First-principles data

Al on Ga's site next to F on N's site in wurtzite GaN in P63mc (charge +1, spin 1/2, about Cs symmetry, nucleus: Ga with 3 N at 1.94 Å, with the most spin) was studied in HSE (remark: this charge is never the stable one), where its ⁶⁹Ga quadrupole coupling constant equals 36.1 MHz, its EFG asymmetry parameter η equals 0.15, its Voronoi spin population of the atom equals 0.335 electrons, its atomic s spin population ρs (PAW sphere) equals 0.078 electrons, its PAW-sphere p spin population of the atom equals 0.125 electrons and its d-projected spin magnetization within the atom's PAW sphere equals 0.005 electrons.
gaseous SeMe2 (name: dimethylselenium) was studied in binary-encounter-Bethe (BEB) theory on G0W0 levels//ωB97X-D3(BJ) (remark: this method missed its lab check), where its maximum total electron ionization cross section σ_max equals 11.2 Å².
Within r²SCAN, a Zn atom (bonded to 4 O; 3.20 Å from the defect) at interstitial H (charge +1; as a hydroxyl; nearest metals Ga at 2.4 Å, Zn at 2.5 Å, Zn at 2.5 Å, Zn at 2.7 Å and Zn at 2.7 Å) in a-GaZnO (Ga:Zn = 1:2) (remark: not checked against measurements; a learned potential made the glass; includes a lasting rearrangement of the glass; without the cell's charged background, about 0.2 eV higher per unit of positive charge; with the core hole its sign may differ) is found to have a ΔEB(Zn 1s, initial state) with respect to the pristine-film Zn average of 0.26 eV and a ΔEB(Zn 1s, initial state) with respect to the same site in the defect-free cell of -0.04 eV.
An O atom (bonded to 1 In, 1 Ga and 1 Zn; 2.81 Å from the defect) at an O vacancy (charge 0; the missing O was bonded to 2 In and 2 Zn; nearest metals Zn at 1.5 Å, In at 1.9 Å, In at 2.3 Å, Zn at 2.3 Å and Zn at 3.5 Å) in amorphous In-Ga-Zn-O (In:Ga:Zn = 3:1:1) was studied in LAK on r2SCAN geometries (remark: such values missed their lab check; a learned potential made the glass; it may ionize in a larger cell; the sign means little, as η is near 1), where its ¹⁷O quadrupolar coupling constant C_Q equals -2.68 MHz.
Within HSE06 on r2SCAN geometries, an O atom (bonded to 4 Zn; 3.04 Å from the defect) at an O vacancy (charge 0; the missing O was bonded to 4 Zn; nearest metals Zn at 1.6 Å, Zn at 1.8 Å, Zn at 1.8 Å, Zn at 2.2 Å and Zn at 2.7 Å) in a-InZnO (In:Zn = 1:5) (remark: such values missed their lab check; a learned potential made the glass; it may ionize in a larger cell) is found to have a ¹⁷O quadrupolar coupling constant C_Q of -3.58 MHz.
Li_Ti in RuTi in Pm-3m, no. 221 (rich limits set by the pure elements or spontaneous vacancies, ignoring other compounds) was studied in RPBE on r2SCAN geometries (remark: not checked against measurements; may not be converged with the cell's size), where its heat of solution of bulk lithium at the Ru-rich limit equals -0.07 eV and its heat of solution of bulk lithium at the Ti-rich limit equals 1.41 eV.
A Ga atom (bonded to 4 O; 3.63 Å from the defect) at an O vacancy with one H 2.6 Å away (charge -1; as H on metal; the missing O was bonded to 1 In, 1 Ga and 2 Zn; the metals nearest to the vacant site are Ga at 1.6 Å, In at 1.7 Å, Zn at 2.2 Å, Zn at 2.3 Å and Zn at 3.6 Å) in amorphous In-Ga-Zn-O (In:Ga:Zn = 2:1:1) was studied in HSE06 on r2SCAN geometries (remark: such values missed their lab check; a learned potential made the glass; metals trap two of the electrons, and in HSE06 such forms are almost never as stable as charge +1), where its nuclear quadrupole coupling constant C_Q of ⁷¹Ga equals 12.7 MHz.
Within harmonic transition-state theory on RPBE//rev-vdW-DF2, HI* → H* + I* on CO-precovered Rh(111) (9.9 CO/nm²) (1.01 nm² cell) (remark: any barrier to entering the layer is left out) is found to have a log10 of the reactive sticking coefficient at 300 °C, neglecting site blocking by the layer of -13.5.
gaseous Hf(OMe)4(SMe2)⁻ (doublet, in loosely held pieces, anion of: (dimethyl sulfide)tetramethoxohafnium) was studied in ωB97X-D3(BJ), where its shortest d(Hf–O) equals 1.984 Å and its d(Hf–S) equals 2.577 Å.
the gas-phase protonolysis CoCl₂ + HN(CH₃)₂ → Co(N(CH₃)₂)Cl + HCl was studied in ωB97X-D3(BJ), where its internuclear separation of the reacting Co–Cl bond in the first reactant equals 2.09 Å, its Mayer bond index for the Co-Cl bond that reacts in the first reactant equals 1.13, its Hirshfeld partial charge on the Co atom of the first reactant equals 0.44 e, its d(H–N) of the reacting bond in the second reactant equals 1.01 Å and its Mayer bond order of the second reactant's reacting hydrogen–nitrogen bond equals 0.98.
Within CCSD(T)//ωB97X-D3(BJ), the gas-phase ligand exchange InCl3 + Si(CH3)3(N(CH3)2) → In(N(CH3)2)Cl2 + SiCl(CH3)3 (remark: not checked against measurements) is found to have a ΔHr(T = 298 K) of 25.0 kJ mol⁻¹.
an N vacancy with added O near the Al₂O₃/GaN(0001) interface (0.9 Å into the GaN from interface 2, the N face, (000-1), of GaN against Al2O3) was studied in TASK (remark: one site in one model; one charge is only metastable; the same calculation in HSE06 missed its lab check), where its energy of the +1/-1 transition level relative to the valence-band edge of GaN equals 3.67 eV.
A free-standing 0.86 nm diameter [001] nanowire of palladium monosilicide in Pnma, no. 62 (24 atoms per repeat, as Pd12Si12) was studied in PBEsol on rescaled r2SCAN geometries (remark: this method missed its lab check on elements' work functions; partly reconstructed from the ideal cut), where its WF equals 4.79 eV.
Within HSE, Hᵢ-Ge_Al in 2H-aluminium nitride (charge +1, spin 1/2, about Cs symmetry, nucleus: N with 4 Al at 1.88 to 1.90 Å, 2.29 Å from the atom with the most spin, mean of 2 alike) (remark: this charge is never the stable one) is found to have a smallest-magnitude principal value of the ¹⁴N hyperfine tensor of 5.46 MHz, a ¹⁴N principal hyperfine coupling constant (middle by magnitude) of 5.53 MHz, a largest-magnitude principal value of the ¹⁴N hyperfine tensor of 16.1 MHz and a core polarisation term of the ¹⁴N isotropic HFCC of -3.23 MHz.
SiMe2(NMe2)2 adsorbed on bare β-Si3N4(0001) (coverage 0.67 per nm², reacted: split into SiC6H17N2 (on N and Si) and H (on N), 1 C-H bond opened) was studied in RPBE-D3//r2SCAN+rVV10 (remark: not checked against measurements; the surface is metastable, as it has a lower form; other products may be lower), where its energy change on reactive adsorption of the gas-phase molecule (negative if exothermic) equals -4.66 eV.
Within binary-encounter-Bethe (BEB) theory on G0W0 levels//ωB97X-D3(BJ), gaseous SnF2 (name: tin difluoride) (remark: not checked against measurements) is found to have an electron impact energy at maximum σ_ion of 92 eV.
Within optB86b-vdW on r2SCAN geometries, vacancy-mediated migration of Zn in tungsten monocarbide in P-6m2, no. 187 (on C's site, paired with a vacancy of C) (remark: not checked against measurements; activation energies built on it missed their lab check) is found to have an activation energy for migration within the (001) plane of 2.86 eV, an upper bound on the migration barrier for three-dimensional diffusion of 5.69 eV and a highest transition-state energy among the impurity hops, referenced to the ground-state impurity–vacancy complex of 1.19 eV.
Within HSE, La_Hf in zircon-type hafnium(IV) silicate (charge +1, spin 1, about C1 symmetry, nucleus: O with 1 Si at 1.66 Å and 2 Hf at 2.19 to 2.29 Å, 2.25 Å from the atom with the most spin) (remark: the defect's images may have set the spin's place) is found to have a ¹⁷O principal hyperfine coupling constant (smallest in magnitude) of 1.45 MHz, a principal component of A(¹⁷O) with the second-largest magnitude of 2.16 MHz, a principal component of A(¹⁷O) with the largest absolute value of -84.9 MHz and a core-polarization contribution to the ¹⁷O isotropic hyperfine coupling constant of 24.4 MHz.
Within TASK, a C vacancy near the interface of SiO2 on 4H-SiC(1-100) (5.6 Å into the 4H-SiC from interface 2, at a site bonded to 4 Si) (remark: one site in one model; the same calculation in HSE06 missed its lab check) is found to have a +2/+1 trap level above the valence band edge of 4H-SiC of 1.33 eV, a +1/0 trap level above the valence band edge of 4H-SiC of 1.43 eV, a 0/-1 trap level above the valence band edge of 4H-SiC of 2.45 eV and a -1/-2 trap level above the valence band edge of 4H-SiC of 2.31 eV.
Ta at the Σ9 symmetric tilt GB in fcc Ir with boundary plane (114) and tilt axis [1-10] (substituting for Ir, 3.19 solute atoms per nm²) was studied in PBEsol + spin-orbit coupling + Landauer transport (remark: the same calculation in r2SCAN missed its lab check on pure metals' clean boundaries; a lower structure may exist; may not be converged), where its change in specific resistance relative to the clean grain boundary equals 0.162 fΩ m², its specific resistance equals 0.746 fΩ m², its average electron reflection coefficient equals 59.2 % and its specific Landauer conductance (per unit area) equals 0.7938 ×10¹⁵ S/m².
The band of the antisymmetric C-H stretch of CH2 bonded to C and three Ru (one mode per cell) at the reacting site before the step Et* → CH2=CH2* + H* (earlier: Et is adsorbed alone) on adsorbate-free Ru(0001) (1.0 nm² cell) was studied in r2SCAN+rVV10 (remark: not checked against measurements), where its per-cell infrared absorption intensity for light polarized normal to the surface equals 0.0 km/mol.
Within r2SCAN+rVV10, antipolar orthorhombic (Pbca) Hf0.5Zr0.5O2 with La on 12.5% of the cation sites and compensating vacancies on 3.12% of the O sites (clamped to the polar phase's (001) plane at -2% biaxial strain, in its own lowest orientation, one quasi-random Hf14Zr14La4O62 cell) (remark: not checked against measurements) is found to have an E − E(monoclinic film) of -47.6 meV per formula unit.
a Ga dangling bond (backed by two As and one O) with added SH near the interface of Al2O3 on cation-terminated In0.5Ga0.5As(001) (0.3 Å into the In0.5Ga0.5As from interface 2, the lower cation-terminated (001) face of In0.5Ga0.5As against Al2O3) was studied in HSE (remark: one site in one model; the passivant also bonds to other atoms), where its net spin moment, q = -1 equals 1 Bohr magnetons and its maximum on-site spin moment from Hirshfeld partitioning, on In, charge state -1 equals 0.32 Bohr magnetons.
Ti_C in 3C-carborundum in F-43m, no. 216 (charge +1, 1 unpaired electron, Ti relaxed off the site, like an interstitial beside a vacancy, no free-carrier scattering) was studied in r2SCAN + T-matrix and Boltzmann transport (remark: this method missed its lab check on dopants that give free carriers; the defect's scattering is probably a little low; leaves out scattering by the defect's spin or reorientation; may not be converged in the phonon mesh; rough, as it's largely extrapolated to long waves), where its κph (T = 300 K, n_def = 1 × 10²¹ cm⁻³) equals 78.3 W/m·K.
Within GGA-PBEsol, the band of the Si-H stretch of SiH bonded to three Si (one mode per cell) beside the reacting site before the step H2O(g) → OH* + H* (at the two atoms of one dimer (bare Si and bare Ge)) on otherwise H-covered Si(001)-2×1 (2.4 nm² cell) (remark: not checked against measurements) is found to have a per-cell infrared absorption intensity for light polarized normal to the surface of 14 km/mol.
germanium in P6₃/mmc, no. 194 (hexagonal-diamond structure, in tension along [0001], other stresses relaxed) was studied in r²SCAN (remark: on a coarse k-mesh that may miss the band edges), where its energy gap Eg at the strain of maximum r2SCAN stress equals 0.00 eV.
Within r²SCAN, an O atom (bonded to 3 In and 1 Zn; 3.95 Å from the defect) at an O vacancy (charge 0; the missing O was bonded to 3 In; nearest metals In at 1.6 Å, In at 2.0 Å, In at 2.1 Å, Zn at 3.6 Å and Zn at 3.6 Å) in amorphous In-Zn oxide (In:Zn = 2:1) (remark: such values missed their lab check; a learned potential made the glass) is found to have a ¹⁷O quadrupolar coupling constant C_Q of 5.35 MHz and an EFG asymmetry parameter η of 0.20.
Within HSE06 on r2SCAN+rVV10 geometries, antipolar orthorhombic (Pbca) ZrO2 with V on 6.25% of the cation sites and N on 3.12% of the anion sites (stress-free, one quasi-random Zr30V2O62N2 cell) (remark: not checked against measurements) is found to have a calculated Eg (counting any defect levels) of 3.8 eV.
Within r²SCAN, Ru substituting for Si at the coincidence interface of Si-terminated CoSi2(111) with Ru(0001) (one solute atom per 0.86 nm², matched at 7:13 surface cells, rotated by 5.2°, Ru strained by 2% and 2%) (remark: not checked against measurements; an idealized interface, with no sites tried inside the Ru; the solute relaxes over 1 Å off that site) is found to have a min E_seg vs. substitutional solute in bulk CoSi₂ (E_seg < 0: segregation favored) of -0.09 eV.
Within RPBE on r2SCAN geometries, vacancy-mediated migration of Au in AlSc in Pm-3m, no. 221 (on Al's site, paired with a vacancy of Al) (remark: not checked against measurements) is found to have a solute–vacancy binding energy (positive = attractive) of 0.14 eV.
Within r2SCAN+rVV10 on rescaled PBEsol geometries, the step along [-12-10] on the (10-10) surface of cobalt metal in P6₃/mmc, no. 194 (unreconstructed, terrace ending in a close pair of planes, one layer high, from the vicinal (30-31) surface with terraces 11.9 Å wide, second lowest-energy edge termination in PBEsol, whose least coordinated atom is Co with 6 neighbours) (remark: such dipoles came out smaller than the few measured ones) is found to have a dipole moment per step-edge period μ_step (positive for a work function decrease) of 0.237 D.
Within HSE, v_O-v_O in monoclinic hafnium(IV) oxide in P2₁/c, no. 14 (on the O site with 3 Hf neighbours at a mean 2.08 Å and the O site with 3 Hf neighbours at a mean 2.08 Å, net spin 1 μB at charge +3 and 0 μB at charge +2) (remark: the pair isn't bound at some charges; the host also self-traps holes; such energies were too low in their lab check) is found to have a photon energy of vertical emission on hole capture at charge +2, if radiative of 2.44 eV and a vertical absorption energy for exciting a valence band electron to the defect at charge +3 of 4.34 eV.